Computed values

| formula | system | theory | remark | result |
|---|---|---|---|---|
| Pb-substituted perovskite SrTiO3 (6 Pb on Sr sites per 8 formula units) | one SQS realization, zero-stress geometry, s.g. P4mm | HSE06 on r2SCAN+rVV10 geometries | not checked against measurements | theoretical energy band gap 2.86 eV |
| a (101) superlattice of rutile TiO2 and GeO2 | 3 and 1 cation planes in turn, stress-free, space group P21/c | HSE06 on r2SCAN+rVV10 geometries | not checked against measurements | theoretical energy band gap 3.55 eV |
| rock-salt phase of AlN containing 2.08 at.% Si (cation basis) and 2.08 at.% C (anion basis) | fully relaxed, single Al47SiCN47 SQS | PBEsol | the same calculation in HSE06 missed its lab check | theoretical energy band gap (counting any defect levels) 3.78 eV |
| wurtzite Al0.67Sc0.33N alloyed with Ca and Hf at 4.17% and 4.17% of the cation sites, respectively | fully relaxed, one Al28Sc16Hf2Ca2N48 SQS, uniform switching through the layered hexagonal (P6_3/mmc) structure | HSE06 on r2SCAN+rVV10 geometries | - | theoretical energy band gap (at the transition state) 2.68 eV |
| Sn:Hf0.5Zr0.5O2 in the non-polar Pbcn phase, 6.25% Sn on cation sites | epitaxial constraint: polar phase (111), biaxial strain +2%, orientation of lowest energy for this phase, 1 SQS, Hf15Zr15Sn2O64 | PBEsol | not checked against measurements | theoretical energy band gap (counting any defect levels) 4.10 eV |
| polar o-Hf0.5Zr0.5O2 co-doped on the cation sublattice with Mg (6.25%) and W (6.25%) | zero stress, single Hf14Zr14Mg2W2O64 SQS, lowest-energy unconstrained switching path found, 32 f.u. reversed | HSE06 on r2SCAN+rVV10 geometries | - | theoretical energy band gap (at the transition state) 4.27 eV |
| AlN in the flat-layer P6_3/mmc-type hexagonal structure (planarity imposed), with Ca on 8.33% and Hf on 8.33% of cation sites | epitaxially strained to the (0001) plane of the wurtzite phase at -1% biaxial strain, single Al40Ca4Hf4N48 SQS | PBEsol | the same calculation in HSE06 missed its lab check | theoretical energy band gap (counting any defect levels) 1.79 eV |
| wurtzite GaN alloyed with Mg and Zr at 16.7% and 16.7% of the cation sites, respectively | (0001) film, biaxial strain ε = -2%, one Ga32Mg8Zr8N48 quasirandom cell, lowest-lying unconstrained +P to −P path found, 48 f.u. | HSE06 on r2SCAN+rVV10 geometries | - | theoretical energy band gap (at the transition state) 2.84 eV |